{"formula": "Mo6SnS8", "sg": "R-3, no. 148", "xc": "DFT-r2SCAN", "remark": "doubtful", "density of states within about 0.4 eV of the Fermi level [states/eV per atom]": 0.473}
{"formula": "Pt2ZnAg", "sg": "P4/mmm, no. 123", "case": "Mg atom occupying an Ag lattice site, substituted fraction x = 1/8", "xc": "DFT-PBEsol", "density of states within about 0.4 eV of the Fermi level [states/eV per atom]": 0.408}